Simulation summary

According to r2SCAN meta-GGA, LiSr₂Fe₂N₃ (space group C2/c) has an atomic volume of 15.3 Å³/atom. According to r2SCAN+rVV10, CsGeF3 (space group R3m) has an energy above the lowest-energy combination of other phases of 103 meV/atom. At the r2SCAN meta-GGA level, HgZn2(PO4)2 (space group P-1) shows an atomic volume of 15.1 Å³/atom. According to r2SCAN meta-GGA, PtInGa (space group F-43m) has a formation energy from the elements of -0.56 eV per atom. According to Boltzmann equation in PET-MAD (on a structure that the potential relaxed and DFT didn't), scheelite-type lithium scandium tetrafluoride (temperature: 300) has a phonon MFP at 50% of cumulative κL at 300 K from the Boltzmann transport equation with an MLIP of 10.9 nm. According to r2SCAN+rVV10, In₃AsSe₃ (space group Cm) has a total magnetic moment per atom of 0.00 μB/atom. At the r2SCAN meta-GGA level, MgRuB4 (space group Cmmm) shows a theoretical density of 4.99 g/cm³, an energy above the lowest-energy combination of other phases of 49 meV/atom, an E_coh per atom of 5.68 eV per atom and a density of states at the Fermi level of 0.27 per eV per atom. At the HSE06 hybrid DFT level, cesium tetrachloromercurate (space group P2₁/c) shows a calculated direct gap Eg^dir of 4.35 eV. At the r2SCAN+rVV10 level, Cs₂SnP₂ (space group Ibam) shows a formation energy from the elements of -0.53 eV per atom. According to HSE06 hybrid DFT, LiLaSnSe₄ (space group Ama2) has a calculated direct gap Eg^dir of 2.51 eV. At the r2SCAN+rVV10 level, LiY3SiSe6S (space group P63) (remark: without LO-TO splitting) shows a highest optical phonon frequency at Γ of 519 cm-1. According to DFT (PBEsol), La₆InGa (space group P4/mmm) has a total magnetic moment per atom of 0.00 μB/atom. At the r2SCAN, averaged at 300 K level, Sr3PbS4 (space group Pm-3m) shows an average effective mass of holes of 0.21 mₑ. At the r2SCAN+rVV10 level, AgI3 (space group Immm) shows a total magnetic moment per atom of 0.00 μB/atom. At the PBEsol, quasi-harmonic to first order level, filled skutterudite LaOs₄P₁₂ (space group Im-3) shows a linear thermal expansivity α averaged from 300 K to 1000 K using the PBEsol functional of 7.0 ppm/°C, a PBEsol coefficient of linear thermal expansion (CLTE) at 300 K, averaged over the three axes of 6.0 ppm/°C, a mode-averaged Grüneisen parameter at 300 K calculated with the PBEsol functional of 1.46 and a PBEsol temperature derivative of pressure at constant volume at 300 K of 3.35 MPa/K. At the r2SCAN meta-GGA level, Na₁₀Be₄Si₄O₁₇ (space group P-43m) shows an atomic volume of 10.9 Å³/atom.